Computed values

compound	symmetry	case	theory	result
trigonal SrGe2Te3	P-3m1	keeping the SrSn2Te3 lattice	DFT-PBEsol	lowest optical phonon at the zone centre (negative if imaginary) -72.79 cm⁻¹
tetragonal ScPtAg	I4mm	-	PET-OMat-S (machine-learned potential)	lowest optical phonon at the zone centre (negative if imaginary) 99.13 cm⁻¹
trigonal K2LiIrBr6	P-3m1	-	PET-OMat-S (machine-learned potential)	lowest optical phonon at the zone centre (negative if imaginary) -30.03 cm⁻¹
ScHfSnN	P-6m2	-	DFT-PBEsol	lowest optical phonon at the zone centre (negative if imaginary) 61.49 cm⁻¹; resistivity from phonons at 300 K (in the basal plane) 14.72 μΩ cm; resistivity from phonons at 300 K (along c) 70.92 μΩ cm; electron-phonon coupling constant λ 0.327; electrons' mean free path at 300 K 8.490 nm
ZrSnPtS6	P3m1	+1.5% shear strain between [11-20] and [1-100]	PET-MAD-S 1.6+D3(BJ) (machine-learned potential)	lowest optical phonon at the zone centre (negative if imaginary) 27.70 cm⁻¹
tetragonal ordered Ga0.2Al0.8As0.8Sb0.2	I-4m2	-	PET-OMat-S (machine-learned potential)	lowest optical phonon at the zone centre (negative if imaginary) 57.36 cm⁻¹; mean lattice thermal conductivity at 300 K 26.00 W/(m K); lattice thermal conductivity across the c axis at 300 K 30.55 W/(m K); mean lattice thermal conductivity at 300 K with a single isotope of each element 26.30 W/(m K)
HfZrO4	Cmmm	+0.5% biaxial strain in the (100) plane	DFT-PBEsol	lowest optical phonon at the zone centre (negative if imaginary) 108.6 cm⁻¹; mean lattice thermal conductivity at 300 K 17.32 W/(m K); mean lattice thermal conductivity at 300 K with a single isotope of each element 17.47 W/(m K)
A15 Fe	Pm-3n	+2.4% biaxial (001) strain at constant perpendicular cell length	MACE-MPA-0 (machine-learned potential)	lowest optical phonon at the zone centre (negative if imaginary) 122.4 cm⁻¹
rhombohedral GdGaO3	R-3c	-	MACE-MPA-0 (machine-learned potential)	lowest optical phonon at the zone centre (negative if imaginary) -55.44 cm⁻¹
rhombohedral ordered Mg0.75Hg0.25Se	R-3m	-	DFT-PBEsol	lowest optical phonon at the zone centre (negative if imaginary) -33.24 cm⁻¹
InGa3PSb3	P3m1	-	PET-OMat-S (machine-learned potential)	lowest optical phonon at the zone centre (negative if imaginary) 26.16 cm⁻¹
orthorhombic ordered Ba0.25Sr0.75HP	Imm2	-	PET-MAD-S 1.6 (machine-learned potential)	lowest optical phonon at the zone centre (negative if imaginary) -413.9 cm⁻¹